Computed values

Compound  Space group  Case  Functional  Remark  Result
Sc$_{2}$AuAgO$_{4}$  P-3m1, no. 164  -  DFT-r2SCAN  -  formation energy -2.46 eV/atom
Sc$_{3}$AsTe$_{3}$  I4$_{1}$32, no. 214  -  r2SCAN+rVV10  -  shear modulus 36 GPa; Young's modulus 89 GPa
Cs16BrF15  Fm-3m  (100) surface  DFT-r2SCAN  perhaps lowered by a distortion  surface energy 0.21 J/m2
YC  C2/m, no. 12  -  DFT-r2SCAN  -  bulk modulus 68 GPa